DFT results

At the TASK level, an N vacancy near the interface of SiO2 on polar GaN surfaces (5.9 Å into GaN from interface 2, N-face GaN (000-1) / SiO2, 4-fold Ga coordination) (remark: one site in one model; a metastable level in HSE06; not converged with the cell's size; the same calculation in HSE06 missed its lab check) shows a defect transition level (+3/+2) above E_V of GaN of 0.11 eV. At the DFT-r2SCAN level, a Ga vacancy near the Al2SiO5/GaN(0001) interface (interface 2: N-polar GaN(000-1) against Al2SiO5, site 1.5 Å into GaN with 4 N neighbours) (remark: one site in one model; the defect moves or rebonds away from this site; includes a wider rearrangement of the stack; not converged with the cell's size; the same calculation in HSE06 missed its lab check) shows a defect transition level (+3/+2) above E_V of GaN of 0.74 eV. At the HISS level, an N dangling bond (backed by two Si) with S in place of the N near the interface of Si3N4 on the polar faces of GaN (2.7 Å into the amorphous Si3N4 from interface 1, the Ga face, (0001), of GaN against Si3N4) (remark: one site in one model; the same calculation in HSE06 missed its lab check) shows a defect transition level (+2/0) above E_V of GaN of 1.33 eV.